Simulation summary

Cu2CdGeTeSSe2 (space group Cm) by PBEsol -> bulk modulus 65 GPa
BAl3P3Sb (space group Amm2) by PET-OMat-S (machine-learned potential) -> bulk modulus 82 GPa
InSi2HS (space group P3m1) by rev-vdW-DF2 -> bulk modulus 30 GPa
YSc2InN4 (space group I4/mmm) by PBEsol -> bulk modulus 189 GPa
MgZn3STe3 (space group Amm2) by optPBE-vdW -> bulk modulus 42 GPa
In2SnS (space group I-42d) by r2SCAN -> bulk modulus 44 GPa
TiNb2Co (space group Imm2) by MACE-MPA-0 (machine-learned potential) -> bulk modulus 181 GPa
VTaC2 (space group P4mm) by PBEsol -> bulk modulus 322 GPa
CaInGe (space group C2/m) by SevenNet-0 (machine-learned potential) -> bulk modulus 41 GPa
NH4At (space group Imm2) by N12 -> bulk modulus 5 GPa
WRuNi2 (space group P4/mmm) by PET-OMat-S (machine-learned potential) -> bulk modulus 248 GPa
InAlTe3 (space group R3c) by r2SCAN -> bulk modulus 52 GPa
Ga2AlP2As (space group Cm) by PET-OMAD-S (machine-learned potential) -> bulk modulus 74 GPa
YNi2Ga (space group R-3m) by PBEsol -> bulk modulus 102 GPa
NaLiCa2SbP (space group Pm) by PET-MAD-S 1.6 (machine-learned potential) -> bulk modulus 35 GPa
BaScTe3 (space group C2/m) by PBEsol -> bulk modulus 28 GPa